Calculated properties

compound & symmetry & functional & ΔH$_f$ [eV atom⁻¹] \\
\hline
TlLaSe4 & P4/nbm & r²SCAN+rVV10 & -1.12 \\